PBEsol predicts that TlAl [Cmmm] has a ρ_calc of 8.288 g/cc, an average nearest-neighbor distance of 3.053 angstrom, a length of lattice vector a of 3.362 angstrom, a unit-cell parameter b of 5.411 angstrom, a c of 5.097 angstrom and a ⟨dNN⟩ (Tl site, 10-fold coordination) of 3.167 angstrom.

PBE+D3(BJ) gives PtS2 [P-3m1] a ρ_calc of 8.316 g/cc, an average nearest-neighbor distance of 2.392 angstrom, a length of lattice vector a of 3.579 angstrom, a c of 4.664 angstrom and a ⟨dNN⟩ (S site, 3-fold coordination) of 2.392 angstrom. In the lab, it shows a density of 7.85 g/cm³ (300 K) and a = 3.537 Å (CdI2 type).

r²SCAN predicts that spinel MnCr2S4 [Fd-3m] (remark: not the ground state) has a ρ_calc of 3.671 g/cc, an average nearest-neighbor distance of 2.398 angstrom, a length of lattice vector a of 10.13 angstrom and a ⟨dNN⟩ (Mn site, 4-fold coordination) of 2.387 angstrom. In experiments on it, a = 10.07 Å (spinel).

PBE predicts that LiCdCoF6 [P-31c] ((0001)-layered antiferromagnetic order) has a ρ_calc of 4.329 g/cc and an average nearest-neighbor distance of 1.988 angstrom.

PBEsol gives KBiSn2O6 [P4/mmm] a ρ_calc of 7.294 g/cc and a length of lattice vector a of 4.045 angstrom.

PBEsol predicts that wurtzite InN [P63mc] has a ρ_calc of 6.900 g/cc, an average nearest-neighbor distance of 2.157 angstrom, a length of lattice vector a of 3.539 angstrom, a c of 5.717 angstrom and a ⟨dNN⟩ (N site, 4-fold coordination) of 2.159 angstrom. As measured, it has a density of 6.91 g/cm³ (wurtzite, X-ray) and a = 3.544 Å.

PBEsol gives Hf2VRh [I41/amd] a ρ_calc of 12.47 g/cc, an average nearest-neighbor distance of 2.754 angstrom, a length of lattice vector a of 6.549 angstrom and a c of 12.69 angstrom.

PBE gives β-tin Si [I41/amd] a ρ_calc of 3.030 g/cc, an average nearest-neighbor distance of 2.507 angstrom, a length of lattice vector a of 4.838 angstrom, a c of 2.630 angstrom and a shortest Si–X distance (X any atom) of 2.507 angstrom. Experimentally, Si (Fd-3m) has a density of 2.3 g/cm³ (bulk).

PBE predicts that CdMn2ZnS4 [Pm] (remark: not the ground state) has a ρ_calc of 3.824 g/cc, an average nearest-neighbor distance of 2.412 angstrom, a length of lattice vector a of 6.899 angstrom, a unit-cell parameter b of 3.995 angstrom, a c of 6.964 angstrom and a conventional-cell β of 109.8 deg.

PBEsol gives SnPb3SSe2Te [Fmm2] a ρ_calc of 7.714 g/cc, an average nearest-neighbor distance of 2.976 angstrom, a length of lattice vector a of 8.611 angstrom, a unit-cell parameter b of 12.26 angstrom and a c of 17.26 angstrom.

PBEsol gives Rb4Sb3Br3 [Cm] a ρ_calc of 3.947 g/cc, an average nearest-neighbor distance of 3.144 angstrom, a length of lattice vector a of 9.638 angstrom, a unit-cell parameter b of 8.661 angstrom, a c of 10.40 angstrom and a conventional-cell β of 113.5 deg.

rev-vdW-DF2 predicts that SnCdO2 [Cmc21] (under 1 GPa pressure) has a ρ_calc of 7.245 g/cc, an average nearest-neighbor distance of 2.142 angstrom and a ⟨dNN⟩ (Cd site, 2-fold coordination) of 2.344 angstrom.

PBE predicts that InGaBP3 [Cm] has a ρ_calc of 4.188 g/cc, an average nearest-neighbor distance of 2.207 angstrom, a length of lattice vector a of 20.22 angstrom, a unit-cell parameter b of 3.713 angstrom, a c of 6.091 angstrom and a conventional-cell β of 90.13 deg.

PBE predicts that bcc Ag has a ρ_calc of 9.939 g/cc, an average nearest-neighbor distance of 2.861 angstrom, a length of lattice vector a of 3.303 angstrom and a shortest Ag–X distance (X any atom) of 2.861 angstrom. As measured, Ag (cubic close-packed, Fm-3m) has a density of 10.5 g/cm³.

PBEsol predicts that WC-type MoN [P-6m2] has a ρ_calc of 9.240 g/cc, an average nearest-neighbor distance of 2.165 angstrom, a length of lattice vector a of 2.843 angstrom, a c of 2.824 angstrom and a shortest Mo–X distance (X any atom) of 2.165 angstrom. Experimentally, it has a = 2.86, c = 2.804 Å (WC type). Experimentally, MoN (hexagonal) has a density of 9.2 g/cm³ (298 K).

PBEsol gives LiPd2Cd [Fm-3m] a ρ_calc of 9.110 g/cc, an average nearest-neighbor distance of 2.699 angstrom, a length of lattice vector a of 6.234 angstrom and a ⟨dNN⟩ (Cd site, 8-fold coordination) of 2.699 angstrom.

PBE gives GaBAsSb [P3m1] a ρ_calc of 5.416 g/cc, an average nearest-neighbor distance of 2.336 angstrom, a length of lattice vector a of 3.895 angstrom, a c of 19.40 angstrom and a ⟨dNN⟩ (B site, 4-fold coordination) of 2.309 angstrom.

r²SCAN gives Hf6ZrC4N3 [R3m] a ρ_calc of 12.18 g/cc, an average nearest-neighbor distance of 2.276 angstrom, a length of lattice vector a of 3.258 angstrom, a c of 55.74 angstrom and a ⟨dNN⟩ (Zr site, 6-fold coordination) of 2.318 angstrom.

PBE gives Ti2MnFe [P4/mmm] a ρ_calc of 6.550 g/cc, an average nearest-neighbor distance of 2.571 angstrom, a length of lattice vector a of 2.967 angstrom, a c of 5.947 angstrom and a ⟨dNN⟩ (Fe site, 8-fold coordination) of 2.571 angstrom.

PBE predicts that Ti3Sb [Pm-3n] (-1% uniaxial strain along [110]) has a ρ_calc of 6.202 g/cc, an average nearest-neighbor distance of 2.685 angstrom, a shortest Ti–neighbor distance in the first coordination shell of 2.608 angstrom, a maximum distance from Ti to its first-shell neighbors of 3.230 angstrom and an average transverse strain of 0.443 %.

PBEsol gives PbHgSSe [P4/mmm] a ρ_calc of 8.886 g/cc, an average nearest-neighbor distance of 2.872 angstrom, a length of lattice vector a of 4.062 angstrom, a c of 5.876 angstrom and a ⟨dNN⟩ (Hg site, 6-fold coordination) of 2.894 angstrom.

r²SCAN gives Hg5S2Se2Te [I-4m2] a ρ_calc of 7.661 g/cc, an average nearest-neighbor distance of 2.651 angstrom, a length of lattice vector a of 4.386 angstrom, a c of 30.48 angstrom and a ⟨dNN⟩ (Hg site, 4-fold coordination) of 2.673 angstrom.

PBE predicts that Pb2CuS3 [P-6] has a ρ_calc of 5.368 g/cc, an average nearest-neighbor distance of 2.424 angstrom, a length of lattice vector a of 7.002 angstrom, a c of 4.183 angstrom and an average distance from the Pb site to its first coordination shell of 2.892 angstrom.

rev-vdW-DF2 gives AuBiNH [R3m] a ρ_calc of 10.94 g/cc, an average nearest-neighbor distance of 2.091 angstrom, a length of lattice vector a of 3.328 angstrom, a c of 19.98 angstrom and a ⟨dNN⟩ (Au site, 3-fold coordination) of 1.932 angstrom.